{"compound": "amorphous SiO2 with 4.1 Si-CH3 per nm²", "system": "etch step (*O)3Si(CH3) + HF(g) + HF(g) → (*O)2SiF(CH3) + *OH + HF(g) (HF breaking the Si-O back bond, with a second HF as the proton's relay), at the Si that starts bonded to O at 1.61, O at 1.64, O at 1.66 and C at 1.84 Å, whose 1.66 Å bond breaks, 1.45 nm² cell", "method": "r²SCAN+rVV10", "remark": "not checked against measurements; one patch of a glass that a learned potential made; one site of one small amorphous model", "energy change on co-adsorbing the two unreacted molecules (negative means bound) [eV]": -0.99, "reaction energy from separated reactants to separated products at the most favorable site found [eV]": -1.87}
{"compound": "Si(111) with one H bonded to every outermost Si atom", "system": "etch step (*Si)3SiH + HF(g) + H2O(g) → (*Si)3SiF + H2(g) + H2O(g) (HF replacing H, with H2O as the proton's relay), surface unit cell of 1.15 nm²", "method": "ωB97M-V//r²SCAN+rVV10 with a CCSD(T) cluster correction", "remark": "not checked against measurements", "total co-adsorption energy of the two molecules in the initial state, negative for binding [eV]": -0.59, "reaction energy from the separated reactants to the separated products [eV]": -0.91, "E(adsorbed products) − E(separated reactants) [eV]": -1.18, "energy required to desorb both product molecules into the gas phase [eV]": 0.27}